{"formula": "amorphous SiO2 film surface with an areal OH density of 4.1/nm²", "case": "reaction OH* + benzotriazole → C6H4N3* + H2O, supercell area 1.45 nm², p_gas = 10 Pa", "xc": "transition-state theory on ωB97M-V//r2SCAN+rVV10", "remark": "r2SCAN+rVV10 missed its lab check on sticking probabilities; one patch of a glass that a learned potential made; the slab has a lower form", "log10 of the site-normalised net rate (s⁻¹) at 150 °C, parallel reactions not considered": -4.2, "log10 of the site-normalised net rate (s⁻¹) at 250 °C, parallel reactions not considered": -2.6, "log10 of the site-normalised net rate (s⁻¹) at 350 °C, parallel reactions not considered": -2.4, "log10 of the site-normalised net rate (s⁻¹) at 450 °C, parallel reactions not considered": -2.3}
{"formula": "amorphous Si3N4 with 4.3 NH2 and 4.3 NH per 100 Å² of surface", "case": "reaction [C4H11O3Si]* + Ru(tmm)(CO)3 → [C4H11O3Si]Ru(tmm)(CO)2* + CO (Ru(tmm)(CO)3 = tricarbonyl(trimethylenemethane)ruthenium) at a full inhibitor layer of butyltrihydroxysilane (bound by Si(nBu)(OH)3 + NH2* → SiC4H11O3* + NH3; 3.4 per nm²), less one molecule per cell,, supercell area 1.16 nm², p_gas = 10 Pa", "xc": "transition-state theory on HSE06-D3(BJ)//r2SCAN+rVV10", "remark": "not checked against measurements; its edge-sharing tetrahedra may be unusually reactive; one patch of a glass that a learned potential made; the reference layer relaxed to a lower form; the slab has a lower form; with estimated vibrations", "log10 of the site-normalised net rate (s⁻¹) at 150 °C, parallel reactions not considered": -15.8, "log10 of the site-normalised net rate (s⁻¹) at 250 °C, parallel reactions not considered": -12.8, "log10 of the site-normalised net rate (s⁻¹) at 350 °C, parallel reactions not considered": -10.7}